First-principles data

With r²SCAN, we obtain for EuZn<sub>13</sub> (Fm-3c, No. 226) a plasma frequency ω<sub>p</sub> of 3.60 eV, an rms Fermi velocity ⟨v_F²⟩^(1/2) of 6.67 ×10⁵ m/s, an interconnect figure of merit ρλ of 28.0 ×10⁻¹⁶ Ω m² and a spin polarisation of the current of 3 %.
Calculations on Y<sub>2</sub>AgGa<sub>9</sub> (P4/mmm, No. 123) with r²SCAN yield a 4d-projected local density of states at the Fermi level per eV per yttrium atom of 0.34, a 4d-projected local density of states at the Fermi level per eV per silver atom of 0.051, a 4s-projected local density of states at the Fermi level per eV per gallium atom of 0.074 and a 4p-projected local density of states at the Fermi level per eV per gallium atom of 0.18.